Calculated properties

Calculations on Sn2SSe (space group R-3m, rhombohedral) (in the Pb2SSe lattice) with r2SCAN+rVV10 yield a lowest optical phonon frequency at Γ (imaginary shown as negative) of -90.57 cm^-1.

With optB88-vdW, we obtain for a 2D sheet of NbSe2 a lowest optical phonon frequency at Γ (imaginary shown as negative) of 121.0 cm^-1.

With r2SCAN, we obtain for CuAu-I ordered GaInAs2 (+1.6% biaxial strain in (001), no Poisson relaxation) a lowest optical phonon frequency at Γ (imaginary shown as negative) of 69.15 cm^-1.

With SevenNet-0 (machine-learned potential), we obtain for MoWTaSi6 (space group Cm, monoclinic) a lowest optical phonon frequency at Γ (imaginary shown as negative) of 82.17 cm^-1.

With rev-vdW-DF2, we obtain for WOTe (space group P-6m2, hexagonal) (in the WOSe lattice) (remark: doubtful: differences from other cells or methods may come from unequal k-meshes, smearings or other settings) a lowest optical phonon frequency at Γ (imaginary shown as negative) of 22.49 cm^-1.

With PBEsol, we obtain for FeNi2 (space group I4/mmm) (on the lattice of PtNi2) a lowest optical phonon frequency at Γ (imaginary shown as negative) of 154.0 cm^-1.

Calculations on TaTiSiGe (space group Pmm2, orthorhombic) with PET-OMAD-S (machine-learned potential) yield a lowest optical phonon frequency at Γ (imaginary shown as negative) of 65.34 cm^-1.

Calculations on GaScAu2S4 (space group P-3m1, trigonal) with PBE yield a lowest optical phonon frequency at Γ (imaginary shown as negative) of 24.02 cm^-1.

With PET-OMAD-S (machine-learned potential), we obtain for Ga6As (space group R-3m, rhombohedral) a lowest optical phonon frequency at Γ (imaginary shown as negative) of 51.35 cm^-1.

Calculations on In3SbP2 (space group I-4m2) (-0.5% biaxial strain in the (110) plane) with PET-OMat-S (machine-learned potential) yield a lowest optical phonon frequency at Γ (imaginary shown as negative) of 43.25 cm^-1.

With r2SCAN, we obtain for wurtzite SiGe (space group P63mc) a lowest optical phonon frequency at Γ (imaginary shown as negative) of 78.97 cm^-1.

Calculations on TiSe (space group P6_3/mmc, hexagonal) ((0001) in-plane biaxial strain of +2.4%) with vdW-DF-C09 yield a lowest optical phonon frequency at Γ (imaginary shown as negative) of 172.0 cm^-1.